Crystal, Symmetry, System, Theory, Remark, Result
cubic TaAuZn2, Fm-3m, -, vdW-DF-cx, -, cell volume per atom 15.3 Å3/atom
TiIrRhPt, Pmmm, -, BLYP, -, DOS near E_F (about ±0.4 eV) 0.590 states/eV per atom
tetragonal CrFeIr2, I-4m2, -, PET-OMat-S (machine-learned potential), -, lowest Γ-point phonon frequency excluding acoustic modes (imaginary reported as negative) 131.0 cm⁻¹
cubic Y2CuAl, Fm-3m, -, PET-OMAD-S (machine-learned potential), -, cell volume per atom 21.9 Å3/atom
cubic Zr6ZnAg, Pm-3, -, r2SCAN+SOC, -, formation enthalpy -0.08 eV per atom
orthorhombic YPt2Ag3, Imm2, -, HSE06 hybrid DFT, -, cell volume per atom 18.6 Å3/atom
monoclinic YCs2BiSeS3, Pm, -, r2SCAN+rVV10, -, hole conductivity effective mass (directional harmonic mean) 0.497 m₀
Ta2W2O11, R-3m, -, GGA-PBEsol, doubtful, hole conductivity effective mass (directional harmonic mean) 2.494 m₀
tetragonal SrPdSi3, I4mm, -, r2SCAN meta-GGA, -, phonon-limited basal-plane resistivity at 300 K 18.48 μΩ-cm; phonon contribution to the c-axis resistivity at 300 K 37.61 μΩ-cm; e-ph coupling constant 0.567; conduction-electron mean free path at 300 K 7.122 nm
CsInF2Cl2, P4/mmm, -, r2SCAN meta-GGA, -, threshold energy for strong absorption (10 per micrometer) 5.748 eV; optical reflectance for 589 nm light 6.103 %; real refractive index (589 nm) 1.656; extinction coefficient at 589 nm 0.000; real refractive index (193 nm) 1.891; extinction coefficient at 193 nm 0.335
trigonal Pt2Se3Te, P3m1, at a pressure of 2 GPa, r2SCAN+D3(BJ), -, DOS near E_F (about ±0.2 eV) 0.271 states/eV per atom
monoclinic HfZrTi2Si2, Cm, -, GGA-PBEsol, -, K_0 143 GPa
cubic AgInC4N4, P-43m, at a pressure of 3 GPa, HSE06 hybrid DFT, -, theoretical band gap 5.60 eV
rosiaite-type SrSb2O6, -, -, WC, -, formation enthalpy -1.97 eV per atom
monoclinic LiAg2In3O6, C2/m, -, GGA-PBEsol, without LO-TO splitting, highest Γ-point phonon frequency 617 cm⁻¹
WPt3, P4/mmm, -, PET-MAD-S 1.6 (machine-learned potential), -, formation enthalpy -0.21 eV per atom
monoclinic La3Y2LuSb3Bi3, Cm, -, r2SCAN+rVV10, -, cell volume per atom 32.6 Å3/atom
rhombohedral BaCaCuGa, R3m, -, r2SCAN meta-GGA, -, cell volume per atom 32.8 Å3/atom
Heusler VRu2Si, -, -, HSE06 hybrid DFT, not the ground state, theoretical band gap 0.00 eV
tetragonal LaCoGa5, P4/mmm, -, r2SCAN meta-GGA, -, cell volume per atom 18.5 Å3/atom
cubic FrCdCl3, Pm-3m, +0.75% [110]/[001] shear strain, HSE06+BSE, -, n(589 nm) with excitonic effects 2.022
orthorhombic Ti4Ru3Al, Pmmm, -, PET-OMat-S (machine-learned potential), -, formation enthalpy -0.62 eV per atom
tetragonal GeSi2, I-4m2, -3% (001) biaxial strain, DFT-LDA, -, cell volume per atom 19.9 Å3/atom
hexagonal V4ZnInN2, P-6m2, -, GGA-PBEsol, -, ρ(300 K) 33.8 μΩ-cm